Computed values

TiN(111), with a full layer of O in the places of the next N, and H on one O in three, reaction O-H* + Zr(NMe2)4 → O-Zr(NMe2)3* + HNMe2 (with further changes of bonds; Zr(NMe2)4 = tetrakis(dimethylamido)zirconium), 0.93 nm² cell, gas at 10 Pa
functional: transition-state theory on optB88-vdW//r2SCAN+rVV10
remark: r2SCAN+rVV10 missed its lab check on sticking probabilities; a lower, reacted state exists; an upper limit; no saddle was found
log10 of the reactive sticking probability at 250 °C: 0.0

a-HfO2 (6.7 OH/nm²), reaction GaCl3 → GaCl2* + Cl* at a full inhibitor layer of aniline (bound by aniline + OH* → C6H6N* + H2O; 4.2 per nm²), less one molecule per cell,, 1.19 nm² supercell
functional: r2SCAN+rVV10
remark: not checked against measurements; one patch of a glass that a learned potential made
ΔE‡ relative to the separated reactants: -0.81 eV
activation barrier from the adsorbed state: 0.39 eV
ΔETS = ETS(with inhibitor) − ETS(without inhibitor), best site on each surface: 0.94 eV

methylated amorphous SiO2 (a model of SiOCH), with 2.8 Si-CH3 and 1.4 OH per nm², reaction OH* + PhPO3H2 → C6H6O3P* + H2O (PhPO3H2 = phenylphosphonic acid), 1.45 nm² cell, gas at 10 Pa
functional: transition-state theory on r2SCAN+rVV10
remark: this method missed its lab check on sticking probabilities; a higher saddle may lie on the way; one patch of a glass that a learned potential made; the slab may have a lower form
log10 of the net turnover frequency in s⁻¹ at 150 °C, neglecting competing reactions: 0.9
log10 of the net turnover frequency in s⁻¹ at 250 °C, neglecting competing reactions: 1.0
log10 of the net turnover frequency in s⁻¹ at 350 °C, neglecting competing reactions: 0.4
log10 of the net turnover frequency in s⁻¹ at 450 °C, neglecting competing reactions: 0.0